Simulation summary

- the transition state of the gas-phase protolysis RuOF4 + H2O2 → RuO(OOH)F3 + HF, singlet path: ωB97X-D3(BJ) length of the Ru-F bond being cleaved 2.10 Å, Mayer bond order for the Ru-F bond being cleaved 0.49, length of the H-O bond being cleaved 1.16 Å, Mayer bond order for the H-O bond being cleaved 0.54, d(Ru–O) of the forming bond 2.03 Å, Mayer bond order of the forming Ru-O bond 0.73